DFT-r2SCAN predicts that orthorhombic Ni2Sr3Zn9 (space group Immm, orthorhombic) has a resistivity × MFP, worst axis of 22.1 ×10⁻¹⁶ Ω m². DFT-r2SCAN predicts that tetragonal Rh4SiZn2Zr (space group P4/mmm, tetragonal) has a resistivity × MFP, worst axis of 38.4 ×10⁻¹⁶ Ω m². DFT-r2SCAN predicts that orthorhombic Ga2SrZn (space group Pnma, orthorhombic) has a resistivity × MFP, worst axis of 53.7 ×10⁻¹⁶ Ω m². DFT-r2SCAN predicts that tetragonal AuRhTaZn (space group P4mm, tetragonal) has a resistivity × MFP, worst axis of 19.4 ×10⁻¹⁶ Ω m². DFT-r2SCAN gives tetragonal CuIrZn2 (space group P4/mmm, tetragonal) a resistivity × MFP, worst axis of 16.7 ×10⁻¹⁶ Ω m². DFT-r2SCAN gives Sc2Ni4Zn3 (space group Cmce) a resistivity × MFP, worst axis of 30.5 ×10⁻¹⁶ Ω m². DFT-r2SCAN gives monoclinic Al2Ga5V5 (space group C2/m, monoclinic) a resistivity × MFP, worst axis of 47.5 ×10⁻¹⁶ Ω m². DFT-r2SCAN gives rhombohedral PtRu (space group R-3m, rhombohedral) a resistivity × MFP, worst axis of 14.5 ×10⁻¹⁶ Ω m². DFT-r2SCAN predicts that hexagonal GaRhTa (space group P6_3/mmc, hexagonal) has a resistivity × MFP, worst axis of 14.7 ×10⁻¹⁶ Ω m². DFT-r2SCAN predicts that Ca5Cu2Sn (space group I4/mcm) has a resistivity × MFP, worst axis of 52.7 ×10⁻¹⁶ Ω m². DFT-r2SCAN predicts that ZrTi5C6 (space group C2/m) has a resistivity × MFP, worst axis of 26.4 ×10⁻¹⁶ Ω m². DFT-r2SCAN predicts that orthorhombic PdTiZn (space group Ama2, orthorhombic) has a resistivity × MFP, worst axis of 48.2 ×10⁻¹⁶ Ω m².